rev-vdW-DF2 predicts that the reaction MoCl5* → MoCl4* + Cl* on Mo(321) precovered with 7.2 Cl per nm² (1.11 nm² cell) (remark: this method missed its lab check on clean surfaces' barriers; the layer rearranges into a higher form than its reference, and a lower one may exist; the barrier may be too high, as the path starts above the reactants' lowest state; no saddle was found on the path) has an E_max(proposed path) − E(adsorbed reactant) of 0.27 eV.

binary-encounter-Bethe (BEB) theory on G0W0 levels//ωB97X-D3(BJ) predicts that gaseous InH2(NMe2) (name: (dimethylamido)dihydridoindium) (remark: not checked against measurements) has a Maxwell-averaged electron ionisation rate coefficient ⟨σv⟩ at Te = 2 eV of 5.5e-16 m³/s, a Maxwell-averaged electron ionisation rate coefficient ⟨σv⟩ at Te = 3 eV of 3.7e-15 m³/s, a Maxwell-averaged electron ionisation rate coefficient ⟨σv⟩ at Te = 5 eV of 2.1e-14 m³/s and a Maxwell-averaged electron ionisation rate coefficient ⟨σv⟩ at Te = 10 eV of 1e-13 m³/s.

HISS + one-dimensional multiphonon theory with HSE06 coupling gives Co on Y's site in cubic Y2O3 [Ia-3] (on the Y site with 6 O neighbours at a mean 2.28 Å, net spin 6 μB at charge +2 and 5 μB at charge +1, in a metastable form at charge +1) (remark: the same atoms are lower as another defect; the spin is unsure; a lower electronic state was found; the host also self-traps holes; such values missed their lab check badly, and real capture can be far faster) a direct nonradiative multiphonon hole capture cross section at T = 300 K, initial charge state +1 of 7.3e-19 cm².

ωB97M-V//r2SCAN+rVV10 predicts that CO₂ precursor or reactant on an unpassivated monoclinic HfO₂(001) surface (molecularly adsorbed at 0.95 per nm²) (remark: the surface is metastable, as it has a lower form) has an adsorption energy (negative if bound) of -2.34 eV.

r2SCAN on HSE06 geometries predicts that C on N's site next to a vacancy of N in BN [F-43m] (charge -1, spin 1/2, about Cs symmetry, nucleus: B with 3 N at 1.53 to 1.64 Å, 2.62 Å from the atom with the most spin, mean of 2 alike) (remark: in a test radical the isotropic part was over 25% off the all-electron value) has an isotropic hyperfine parameter a for ¹¹B of 127 MHz and a dipolar hyperfine coupling T of ¹¹B (A∥ = a_iso + 2T) of 13.0 MHz.

HSE gives the Mg–Si complex (Mg_Si–Si_N) in beta-Si₃N₄ (3-coordinate N site, mean N–Si bond length 1.73 Å, spin-only moments 1 μB (charge +2) and 0 μB (charge +1), charge +2 in a higher-lying local minimum) a (2+/+) thermodynamic transition level above the valence band edge of 1.46 eV and a (2+/+) thermodynamic transition level below the conduction band edge of 4.31 eV.

RPBE//rev-vdW-DF2 gives adsorbed NH₂ on Ru(0001) with preadsorbed CH₃ at 5.9 per nm² (surface cell area 1.02 nm²) (remark: the same calculation in rev-vdW-DF2 missed its lab check on clean surfaces) a formation energy w.r.t. NH₃(g) + H₂(g) of -0.01 eV and a change in adsorbate binding energy from the clean surface (positive = weakened, negative = strengthened) of 0.17 eV.

RPBE//rev-vdW-DF2 gives H₂ adsorbate on the Si-terminated (011) surface of IrSi (axis setting b < a < c) precovered with 12.7 H atoms per nm² (surface cell area 1.57 nm²) (remark: the same calculation in rev-vdW-DF2 missed its lab check on clean surfaces) an adsorption energy E_ads (negative = bound) of 0.03 eV and a change in adsorbate binding energy from the clean surface (positive = weakened, negative = strengthened) of 0.01 eV.

HISS predicts that one added water molecule (whole or as two hydroxyls) in amorphous Ga2O3 (mean over sites beside voids) (remark: a learned potential made the glass; not checked against measurements, and a related check on crystals missed) has an energy of two hydroxyls relative to the intact molecule of -0.53 eV.

rev-vdW-DF2 predicts that the reaction IrCp(CO)2* → Ir(cyclo[CCHCHCHCH])(CO)2* + H* on Ir(111) precovered with 5.0 O per nm² (surface cell area 1.61 nm²) has a transition-state C–H bond length for the bond being broken of 1.47 Å, an imaginary frequency of the transition state (magnitude, rigid slab) of 683 1/cm, a q_Bader(ads) at the TS of 0.00 e and a zero-point energy correction to the forward activation energy of -0.13 eV.

r2SCAN-D4/SMD//B3LYP-D4 with 12 explicit outer waters predicts that the acid dissociation [Au(SO₄)(H₂O)₃]⁺ ⇌ [Au(SO₄)(OH)(H₂O)₂] + H⁺ in water (ligand, in any protonation state: sulfate) (remark: the same calculation in ωB97M-V/SMD missed its lab check; the method's mean absolute error on like measurements is 2.6 log units) has a −log₁₀ Ka (T = 25 °C) of -2.2.

HSE06 on r2SCAN geometries predicts that an O atom (bonded to 1 In and 3 Zn; 3.31 Å from the defect) at an O vacancy (charge 0; the missing O was bonded to 1 In, 1 Ga and 1 Zn; nearest metals Ga at 1.7 Å, Zn at 1.7 Å, In at 2.2 Å, In at 3.0 Å and Zn at 3.3 Å) in In-Ga-Zn oxide (amorphous, 2:1:3 metal atomic ratio) (remark: such values missed their lab check; a learned potential made the glass) has a ¹⁷O quadrupole coupling constant (C_Q) of -1.55 MHz.

optB88-vdW//rev-vdW-DF2 predicts that the reaction Ti(CH3C(CH3)O)* → Ti* + CH3C(CH3)O* on Si/Ti-terminated C54-TiSi2(131) (axes a < b < c) (remark: this method puts whole depositions too far uphill) has a reaction energy at infinite separation of the adsorbed species of 0.67 eV.

r2SCAN+rVV10//rev-vdW-DF2 predicts that the reaction Hf(cyclo[C(CH2)CHCHCHCH])(MeCp)* → Hf(MeCp)* + cyclo[C(CH2)CHCHCHCH]* on Si-terminated HfSi(210) (axes b < c < a) (remark: this method puts whole depositions too far uphill; an adsorbate's ring lies on the surface, and has nearly left its metal) has a reaction energy at infinite separation of the adsorbed species of 0.45 eV.

r²SCAN predicts that Al migration by the vacancy mechanism in cubic Sc2O3 [Ia-3] (path: the lowest for long-range travel, on Sc's site, paired with a vacancy of Sc, charge -3) (remark: the pair may not be bound; not checked against measurements) has a migration barrier Em of 2.09 eV.

r2SCAN-D4//ωB97X-D3(BJ) predicts that the product complex of the gas-phase protolysis Ru(EtCp)(dmpd) + HI → Ru(dmpd)I + EtCpH (singlet; EtCpH: 1-ethylcyclopentadiene, dmpd: 2,4-dimethylpentadienyl) (remark: not checked against measurements) has a 298 K enthalpy referenced to the isolated reactants of -27.3 kJ mol⁻¹.

r2SCAN ΔSCF predicts that the Ta–H complex (Ta_Zr–Hᵢ) in monoclinic ZrO₂ (charge 0, atom: Zr with 7 O at 2.05 to 2.31 Å and 1 H at 2.34 Å, 2.3 Å from the defect) (remark: such values missed their lab check, which had only other elements) has a ΔEB(Zr 3d) relative to the perfect crystal of 0.03 eV, an initial-state term of ΔEB(Zr 3d) (defective minus perfect crystal) of 0.13 eV and a final-state term of the Zr 3d CLS (referenced to the defect-free bulk) of -0.10 eV.

optB88-vdW//rev-vdW-DF2 predicts that Rh(acac)3* → Rh(acac)2* + acac* on B-precovered Rh(211) (11.2 B/nm²) (1.78 nm² cell, acac: acetylacetonate) (remark: the same calculation in rev-vdW-DF2 missed its lab check on clean surfaces' barriers; DFT didn't follow the whole path; the clean surface's value is doubtful) has a ΔΔE_TS (covered − clean, each vs. gas phase) of 0.39 eV.

r2SCAN+rVV10 gives GaN(0001) after 1.9 HF per nm² adsorb on a surface having three Ga–OH and one Ga–H₂O per four top-layer Ga atoms (1.05 nm² surface cell) (remark: a rebuilt layer, which a real surface needn't reach; the polar slab has an unscreened field; the starting surface has a lower form) an E_vac(modified) − E_vac(unmodified), each relative to the potential deep in the slab of 0.18 eV.

r²SCAN predicts that Hf on Si's site near the interface of orthorhombic Hf0.5Zr0.5O2(100) on amorphous SiO2 (2.1 Å into the amorphous SiO2 from interface 2, at a site bonded to 4 O) (remark: one site in one model; a metastable level in HSE06; includes a wider rearrangement of the stack; not converged with the cell's size; the same calculation in HSE06 missed its lab check) has a defect charge transition energy (+1/0) above the valence band edge of orthorhombic Hf₀.₅Zr₀.₅O₂ of 0.94 eV.

HSE06-D3(BJ)//r2SCAN+rVV10 gives the etch reaction 1/2 Fe2O3(s) + 3 CH3OH(g) → Fe(OCH3)3(g) + 1.5 H2O(g) of periodic bulk crystal of Fe₂O₃ [R-3c] (remark: only r2SCAN+rVV10 has a lab check's verdict) a ΔE_rxn per atom removed (overall reaction) of 1.96 eV.

CCSD(T)//ωB97X-D3(BJ) predicts that the gas-phase dissociative electron attachment e⁻ + YCl2(OSiMe3) → YCl2 + OSiMe3⁻ (remark: not checked against measurements) has a thermodynamic threshold energy at 0 K of 2.91 eV.

RPBE + harmonic transition-state theory on rescaled rev-vdW-DF2 geometries and vibrations predicts that migration of the F atom from a deeper site toward the Si-terminated (021) surface of ZrSi₂ (axes c < a < b, 1.6 F atoms/nm², from the most stable site within 2.58 Å below the surface to the most stable surface site) (remark: not checked against measurements) has a common logarithm of the first-order rate constant (s⁻¹) at 200 °C of 9.8, a common logarithm of the first-order rate constant (s⁻¹) at 300 °C of 10.3 and a common logarithm of the first-order rate constant (s⁻¹) at 400 °C of 10.7.

r²SCAN predicts that a free-standing 0.43 nm diameter [110] nanowire of Mo3Si [Pm-3n] (7 atoms per repeat, as Mo5Si2) (remark: magnetic here, unlike the bulk, perhaps spuriously; functionals differ widely on its moments; a lower magnetic state may have been missed) has a broadened density of states at the Fermi level (EF in the band gap) of 0.000 states/(eV atom).

r2SCAN+rVV10 predicts that one CH4 molecule in TiSi₂O₆ in non-crystalline form (at one cell's bottleneck, in a ring of 1 Ti, 5 Si and 6 O atoms, centred 1.81 Å from the nearest atom of the undisturbed glass, closest contact H to O 2.07 Å, at the transition state) (remark: a learned potential made the glass) has a 13th highest harmonic frequency of the guest (host atoms fixed) of 360 1/cm and a 14th highest harmonic frequency of the guest (host atoms fixed) of 350 1/cm.

RPBE//rev-vdW-DF2 predicts that the reaction Co(CH2CHCH2)(CO)3* → Co(CO)3* + CH2CHCH2* on Co/Si-terminated CoSi(100) precovered with 5.1 I per nm² (1.56 nm² cell) (remark: any barrier to entering the layer is left out) has a transition-state level on the energy profile, with the gas-phase reactant as zero of 2.98 eV.

HSE06 on r2SCAN geometries predicts that an H atom (neighbours Zn at 1.69 Å (which has 3 O), Zn at 1.72 Å (3 O); nearest O at 2.60 and 2.84 Å) at an O vacancy holding one H (charge +1; as H on metal; the missing O was bonded to 1 Ga and 3 Zn; nearest metals Zn at 1.8 Å, Zn at 1.8 Å, Zn at 2.2 Å, Ga at 2.7 Å and Zn at 3.3 Å) in In-Ga-Zn oxide (amorphous, 1:1:2 metal atomic ratio) (remark: such values missed their lab check, which had only other elements; a learned potential made the glass) has a ²H quadrupole coupling constant C_Q of 0.057 MHz and a quadrupolar asymmetry parameter ηQ of 0.40.

DD-PBE0 on HSE06 geometries predicts that Zn at the La position in hexagonal La₂O₃ (charge 0, spin 1/2, about Cs symmetry, nucleus: O with 1 Zn at 2.01 Å and 3 La at 2.43 to 2.53 Å, 3.11 Å from the atom with the most spin, mean of 2 alike) (remark: a lower, rearranged state exists) has a Fermi contact hyperfine coupling a_iso of ¹⁷O of -3.27 MHz, an electron–nuclear dipolar coupling constant T for ¹⁷O (A∥ = A_iso + 2T) of -5.25 MHz, a ¹⁷O CQ of -2.83 MHz and an atomic spin population (Voronoi partitioning) of 0.029 electrons.

r2SCAN ΔSCF predicts that an O atom (neighbours Ga at 1.96 Å (which has 4 O), Ga at 1.98 Å (4 O), Zn at 1.98 Å (4 O), Zn at 2.24 Å (4 O); 2.81 Å from the defect) at an O vacancy (charge +2; the missing O was bonded to 2 Ga and 2 Zn; nearest metals Zn at 2.1 Å, Ga at 2.5 Å, Zn at 2.5 Å, Ga at 3.3 Å and Ga at 3.3 Å) in In-Ga-Zn oxide (amorphous, 1:3:6 metal atomic ratio) (remark: not checked against measurements; a learned potential made the glass; includes a lasting rearrangement of the glass; without the cell's charged background, about 0.2 eV higher per unit of positive charge) has an O 1s core-level shift (CLS) from the mean O binding energy in the pristine film of 0.80 eV.

B3LYP-D4/C-PCM predicts that the second transition state in the aqueous cleavage of the Ge-O bond of GeH(GeH3)2-OH (a cluster model of germanium) by F⁻ (3 further explicit waters, etchant at 1 mol/L, associative path; at this point: Ge-O breaks and 2 H transfers) has a length of the Ge–O bond to the leaving group of 2.556 Å and an imaginary frequency magnitude of 821 1/cm.

GGA-PBEsol gives an isolated Cu adatom on monolayer WSe₂ under 3% biaxial tensile strain (remark: the same calculation in r2SCAN+rVV10 missed its lab check on barriers) an activation energy for adatom hopping along the easiest direction of 0.311 eV.

ωB97M-V/SMD//B3LYP-D4 predicts that the aqueous cleavage of the Si-N bond of SiF3-NHSi(OH)3 (a cluster model of silicon nitride) by water (3 further explicit waters, in pure water, associative path) (remark: this method missed its lab check) has an electronic energy change from the isolated reactants to intermediate 3 (adduct) of -83.8 kJ mol⁻¹ and a ΔE_elec of the product complex vs. separated reactants of -121.7 kJ mol⁻¹.